{"compound": "ordered SnSe1.5Te0.5", "space_group": "P-6m2, no. 187", "method": "r²SCAN+rVV10", "mass density [g/cm^3]": 6.365, "average nearest-neighbor distance [Å]": 2.866, "lattice constant a [Å]": 3.892, "lattice parameter c [Å]": 23.94, "average distance from the Sn site to its 6 nearest neighbors [Å]": 2.873}
{"compound": "Ti3Ga4", "space_group": "Immm", "method": "SG4", "density of electronic states g(E) within roughly 0.2 eV on either side of the Fermi level [states/eV per atom]": 0.514}
{"compound": "carbon dioxide", "space_group": "Pbcn, no. 60", "system": "at 1.5 GPa", "method": "r²SCAN+rVV10", "conduction-band effective mass [mₑ]": 0.73}
{"compound": "germanium", "space_group": "Pm-3n, no. 223", "method": "HSE06 hybrid DFT", "computed VBM–CBM gap [eV]": 0.0}